Simulation summary

compound & symmetry & system & method & remark & result \\
\hline
O atom occupying the B lattice site of a freestanding h-BN single layer & - & - & dielectric-dependent range-separated hybrid r²SCAN & the same atoms are lower as another defect; the conduction band edge is a weakly bound state; such values missed their lab check & (+1/0) charge transition level below the CBM 6.33 eV; (0/-1) charge transition level below the CBM 2.87 eV \\
gas-phase reaction Li(NH2) → Li + NH2 & - & - & a collision-limit estimate on CCSD(T)//PBE0-D3(BJ) & not checked against measurements & log₁₀ of the upper-bound high-pressure-limit rate coefficient in s⁻¹ at 200 °C -17.6; log₁₀ of the upper-bound high-pressure-limit rate coefficient in s⁻¹ at 300 °C -11.8; log₁₀ of the upper-bound high-pressure-limit rate coefficient in s⁻¹ at 400 °C -7.7 \\
gaseous WBr5⁻ & - & triplet, anion of: tungsten pentabromide & B2GP-PLYP-D3(BJ)//ωB97X-D3(BJ) & the singlet is spin-contaminated, so the true gap is probably about twice this & ΔE_elec(singlet − triplet) 0.33 eV \\
free pair of neutral sodium and calcium atoms & - & lowest-energy electronic state found & scalar-relativistic r²SCAN & - & HOMO energy at 2.6 Å -2.80 eV; HOMO energy at 2.8 Å -2.81 eV; HOMO energy at 3 Å -2.83 eV; HOMO energy at 3.25 Å -2.87 eV \\
low-density amorphous InGaZnO4 (4.75 g/cm³) & - & O atom (bonded to 2 In, 1 Ga and 1 Zn; 3.03 Å from the defect) at an O vacancy (charge 0; the missing O was bonded to 1 In and 3 Zn; nearest metals Zn at 1.6 Å, In at 1.6 Å, Zn at 2.3 Å, Zn at 3.0 Å and Zn at 3.1 Å) & r2SCAN meta-GGA & such values missed their lab check; a learned potential made the glass; includes a lasting rearrangement of the glass & C_Q(¹⁷O) 3.62 MHz; electric field gradient asymmetry parameter 0.45 \\
amorphous InGaZnO_x (In/Ga/Zn molar ratio 5/1/6) & - & O atom (of those within 4 Å) whose 1s level changes most at an O vacancy (charge 0) & HSE06 on r²SCAN geometries & such values missed their lab check; a learned potential made the glass; some sites may ionize in a larger cell; some sites include a lasting rearrangement of the glass & site-averaged magnitude of C_Q for ¹⁷O (15 sites) 3.16 MHz; ¹⁷O C_Q magnitude (min of 15 sites) 1.02 MHz; upper end of the range of ¹⁷O C_Q magnitudes across 15 sites 5.81 MHz; spread (1 s.d.) in the absolute value of the nuclear quadrupole coupling constant C_Q of ¹⁷O among 15 sites 1.33 MHz \\
the reaction Mo((CH3)3CN)2Cl2(g) + chd(g) → Mo(s) + C6H6(g) + 2 CH3C(CH3)NH(g) + C2H4(g) + 2 HCl(g) & - & chd: 1,3-cyclohexadiene & rev-vdW-DF2 & this method missed its lab check, putting depositions too far uphill & electronic energy of reaction 3.09 eV; free energy of reaction, ΔGr, at 200 °C and a partial pressure of 1 bar for each gas -0.20 eV; free energy of reaction, ΔGr, at 300 °C and a partial pressure of 1 bar for each gas -0.81 eV; free energy of reaction, ΔGr, at 400 °C and a partial pressure of 1 bar for each gas -1.41 eV \\
otherwise unpassivated Si(001)-(2×1) & - & reaction F* + H* → HF(g) (recombinative desorption) at the two atoms of one dimer (Ge-F and Ge-H), lateral cell area of 2.36 nm² & transition-state theory on HSE06-D3(BJ)//r²SCAN+rVV10 & r2SCAN+rVV10 missed its lab check on barriers & log10 of k in 1/s for the activated step at a temperature of 400 °C 0.4; log10 of k in 1/s for the activated step at a temperature of 600 °C 3.3; log10 of k in 1/s for the activated step at a temperature of 800 °C 5.2; log10 of k in 1/s for the activated step at a temperature of 1000 °C 6.5 \\
MFM capacitor at 0 V (ferroelectric: tetragonal P4mm BaTiO3 (001), both electrodes: Rh (001)) & - & 17 cation planes thick, ending in BaO, fcc Rh strained to fit the film, abrupt single-domain model, planes counted from the interface that the polarization points away from & r²SCAN+rVV10 & not checked against measurements & plane-resolved DOS at E = EF in cation plane no. 7 8e-07 per eV per cation; plane-resolved DOS at E = EF in cation plane no. 8 6.1e-06 per eV per cation; plane-resolved DOS at E = EF in cation plane no. 9 5.8e-08 per eV per cation; plane-resolved DOS at E = EF in cation plane no. 10 3.6e-06 per eV per cation; plane-resolved DOS at E = EF in cation plane no. 11 6.7e-08 per eV per cation; plane-resolved DOS at E = EF in cation plane no. 12 4.2e-05 per eV per cation \\
diamond cubic Si & - & complex formed by an interstitial N atom and substitutional Sb (N(i)–Sb(Si)), defect charge 0, Cs point symmetry & r2SCAN meta-GGA & - & mean N–Si distance over 2 neighbors of the defect N atom in a 64-site cell with one k-point 1.720 Å; net integrated spin magnetization 0 μ_B \\
F/Cu(111) at a coverage of 1.5 atoms/nm² & - & recoil ejection of F from the surface, one trajectory with 4.365 eV imparted along the outward normal to the topmost atom, F, held to the surface by 3 F-Cu bonds, 0.66 nm² surface cell at 0 K & r²SCAN molecular dynamics & may be off, as the trajectory didn't conserve energy well; the fragment may still share charge with the slab where its flight was stopped & sphere-integrated magnetic moment on the F after 8.25 fs 0.00 μ_B; sphere-integrated magnetic moment on the F after 17.72 fs 0.00 μ_B; sphere-integrated magnetic moment on the F after 27.1 fs 0.00 μ_B; sphere-integrated magnetic moment on the F after 40.57 fs 0.41 μ_B \\
a-SiO2 with a surface OH coverage of 4.1 per nm² & - & reaction C2F3O2* + H* → CF3COOH at a full inhibitor layer of CF3COOH (bound by CF3COOH + OH* → C2O2F3* + H2O; 3.4 per nm²), slab cell with a surface area of 1.45 nm² & transition-state theory on optB88-vdW//r²SCAN+rVV10 & r2SCAN+rVV10 missed its lab check on layers' densities and losses; one patch of a glass that a learned potential made; the adsorbed product is no minimum; the slab has a lower form & Ea for desorption of the gaseous product (Arrhenius, 250 °C) 0.66 eV; common logarithm of k_des in s⁻¹ for the volatile product at 250 °C 10.8 \\
C & Fd-3m & interstitial W, neutral, 1e20 defects/cm³, 300 K, relaxation-time approximation & r²SCAN + T-matrix and Boltzmann transport & this method missed its lab check & frequency up to which the spectral thermal conductivity integrates to 50% of κ_lat 13 THz; cutoff phonon mean free path for 50% accumulation of κ_lat 110 nm \\
alpha-Al2O3 & R-3c, no. 167 & interstitial C atom (C(i)), μ_tot(q = +1) = 1 μB, μ_tot(q = 0) = 0 μB, q = +1 in a metastable atomic configuration & DD-r²SCAN & one charge is never the lowest (negative U); a lower electronic state was found & (+1/0) charge transition level above the VBM 4.80 eV; (+1/0) charge transition level below the CBM 5.35 eV \\
the reaction AlF* → Al* + F* on Al/Ir-terminated IrAl(110) & - & - & rev-vdW-DF2 & this method missed its lab check & activation energy (Ea) relative to the adsorbed reactant state 1.75 eV; ETS − E(gas-phase reactant) -1.42 eV \\
gas-phase reaction Si(OtBu)4 + HF → SiF(OtBu)3 + tBuOH & - & - & transition-state theory on PBE0-D3(BJ) & not checked against measurements; the barrier from the reactants' complex may be much higher & log10 k_eff (s⁻¹) per molecule at 100 Pa co-reactant pressure and 200 °C -6.2; log10 k_eff (s⁻¹) per molecule at 100 Pa co-reactant pressure and 300 °C -4.6; log10 k_eff (s⁻¹) per molecule at 100 Pa co-reactant pressure and 400 °C -3.5 \\
gas-phase dissociative ionization e⁻ + W(OMe)3 → W(OMe)2 + OCH3⁺ (rearranged) + 2 e⁻ & - & - & B2GP-PLYP-D3(BJ)//ωB97X-D3(BJ) & not checked against measurements; a ground state's spin is unsure & thermodynamic threshold (T = 0 K) 10.85 eV \\
tetragonal SrTiO3 & I4/mcm, no. 140 & vacant Ti site (Va(Ti)), charge -3, spin 1/2, about C1 symmetry, nucleus: Ti with 6 O at 1.86 to 2.06 Å, 1.94 Å from the atom with the most spin & DD-PBE0 on HSE06 geometries & this charge is never the stable one; some of the distortion may be the host's own & isotropic hyperfine parameter a for ⁴⁷Ti 3.73 MHz; dipolar hyperfine constant T for ⁴⁷Ti (A∥ = a_iso + 2T) -0.50 MHz; nuclear quadrupole coupling constant CQ of ⁴⁷Ti 27.3 MHz; Voronoi spin population of the atom -0.034 electrons \\
free-standing Hf0.5Zr0.5O2 slab (parent phase: monoclinic P21/c, orientation: (100), cation layers: 6) & - & alternating Hf and Zr planes, -3% biaxial strain, clean surfaces & r²SCAN+rVV10 & not checked against measurements & ECoN in cation layer 1 from the surface (mean of both sides) 5.5; ECoN in cation layer 2 from the surface (mean of both sides) 6.8; ECoN in cation layer 3 from the surface (mean of both sides) 6.8 \\
solid Ir(C5Me5)(allyl)(C2F5) (C2F5 has SMILES F[C-](F)C(F)(F)F) & - & molecular crystal, space group P-1, 4 formula units per primitive cell & rev-vdW-DF2 & - & crystal density 2.163 g cm⁻³ \\
polar orthorhombic (Pca21) ZrO2 with Sr on 3.12% of the cation sites and compensating vacancies on 1.56% of the O sites & - & (111) film at -1% biaxial strain, one quasi-random Zr31SrO63 cell, single domain, axis 1 the long one and 3 along the polarization as counted from fluorite & r²SCAN+rVV10 & - & clamped-ion piezoelectric stress constant e33 0.61 C/m²; e33 (internal-strain contribution) -2.49 C/m²; elastic constant C33 without internal-strain relaxation 420 GPa \\
a-InGaO (In:Ga = 1:1) & - & O atom (bonded to 1 In and 2 Ga; 3.98 Å from the defect) at interstitial H (charge +1; as a hydroxyl; nearest metals Ga at 2.4 Å, In at 2.6 Å, In at 2.6 Å, In at 2.9 Å and In at 3.2 Å) & r2SCAN meta-GGA & not checked against measurements; a learned potential made the glass; without the cell's charged background, about 0.2 eV higher per unit of positive charge; with the core hole its sign may differ & initial-state contribution to the O 1s binding energy shift from the average over O atoms in the defect-free film 0.79 eV; O 1s BE shift (initial state only, same atom, defective minus pristine) 0.01 eV \\
the gas-phase dissociative electron attachment e⁻ + CoH2F → CoHF⁻ + H & - & - & ωB97M-V//ωB97X-D3(BJ) & not checked against measurements; a ground state's spin is unsure; a species has a lower, rearranged form & thermodynamic threshold (T = 0 K) -0.95 eV \\
benzene adsorbed on bare β-Mo2N(001) & - & molecularly adsorbed at 0.69 per nm² & r²SCAN+rVV10 & the surface is metastable, as it has a lower form & E_def(surface) 0.67 eV; adsorbate distortion energy 1.65 eV; interaction energy (E_int) of the distorted fragments, adsorbate and surface -5.04 eV; ΔEc,nl on adsorption (nonlocal dispersion term) -0.65 eV \\
SH⁺ + B + 2e⁻ fragmentation channel of gas-phase B(SH) under electron ionization & - & - & B2GP-PLYP-D3(BJ)//ωB97X-D3(BJ) & not checked against measurements & thermodynamic threshold (T = 0 K) 14.28 eV \\
wurtzite ZnO with Mg on 33.3% of the cation sites & - & (0001) film at 0% biaxial strain, one quasi-random Zn32Mg16O48 cell, single domain & r²SCAN+rVV10 & this method missed its lab check & effective d33 of a film clamped by its substrate, along the film normal 7.34 pm/V \\
SiH3Br on Si-terminated NbSi2(10-12) & - & - & detailed balance with unit sticking on rev-vdW-DF2 & this method missed its lab check on binding energies & log10(kd/s⁻¹) for desorption at 200 °C 6.2; log10(kd/s⁻¹) for desorption at 300 °C 8.0; log10(kd/s⁻¹) for desorption at 400 °C 9.2 \\
hafnon (HfSiO4) & - & vacant Hf site (Va(Hf)), charge 0, atom: O with 1 O at 1.49 Å, 1 Si at 1.71 Å and 1 Hf at 2.35 Å, 2.3 Å from the defect & HSE06 ΔSCF on r²SCAN geometries & such values missed their lab check & O 1s binding energy shift with respect to the pristine bulk 2.44 eV \\
ZrSiO4 in the amorphous state & - & reaction Zr-O + H2O → Zr-OH + H-O of one molecule with one Zr-O bond, one typical bond, r = 2.12 Å, θ(Zr–O–Zr) = 109°/132° to it, nearest neighbors of attacked Zr: 7 O, of leaving O: 3 Zr & transition-state theory on r²SCAN+rVV10 & not checked against measurements; a learned potential made the glass; other bonds change too; may be several orders of magnitude too high; the search is unsure in glasses with a metal; rough, as the saddle's unstable mode wasn't resolved; the attacked bond doesn't fully break; includes a lasting rearrangement of the glass; no tunnelling or back reaction & log₁₀ of the pseudo-first-order rate constant per bond in s⁻¹, in equilibrium with gas at 1 bar and 25 °C -26.2 \\
amorphous InGaZnO_x (In/Ga/Zn molar ratio 4/1/1) & - & Zn atom (neighbours O at 1.98, 1.99 and 2.01 Å; H at 1.61 Å; nearest metal In at 2.77 Å; 1.61 Å from the defect) at interstitial H (charge -1; as H on metal; nearest metals Zn at 1.6 Å, In at 1.8 Å, In at 3.0 Å, Ga at 3.2 Å and In at 3.2 Å) & LAK ΔSCF on r²SCAN geometries & not checked against measurements; a learned potential made the glass; usually not the lowest form at this charge; without the cell's charged background, about 0.2 eV higher per unit of positive charge & Zn 2p BE shift vs. mean Zn BE of the defect-free film -0.15 eV \\
amorphous InGaZnO_x (In/Ga/Zn molar ratio 1/3/6) & - & O atom (bonded to 2 Ga and 1 Zn; 2.87 Å from the defect) at interstitial H (charge -1; as a hydroxyl; nearest metals Zn at 2.5 Å, Zn at 2.6 Å, Zn at 2.7 Å, Ga at 2.8 Å and Ga at 2.8 Å) & r2SCAN meta-GGA & not checked against measurements; a learned potential made the glass; metals trap two of the electrons, and in HSE06 such forms are almost never as stable as charge +1; without the cell's charged background, about 0.2 eV higher per unit of positive charge; with the core hole its sign may differ & initial-state contribution to the O 1s binding energy shift from the average over O atoms in the defect-free film 0.49 eV; O 1s BE shift (initial state only, same atom, defective minus pristine) 0.10 eV \\
Σ3 (552)/(112) [1-10] asymmetric tilt GB in bcc Nb & - & - & RPBE & the same calculation in r2SCAN missed its lab check & grain boundary formation energy 1.183 J m⁻² \\